[r2SCAN+rVV10 with HSE06 band edges] Zr₂InN(0001) [P6₃/mmc]/ScVO₄(101) [I4₁/amd] interface (remark: this method failed a lab check: a barrier's change between two metals on one substrate): electron barrier = 0.11 eV, hole barrier = 4.03 eV
[dielectric-dependent PBE0] 4H-SiC covered by a-Ga₀.₈In₀.₂O₁.₂₉N₀.₁₄ (remark: a learned potential made the glass): theoretical insulator gap = 3.598 eV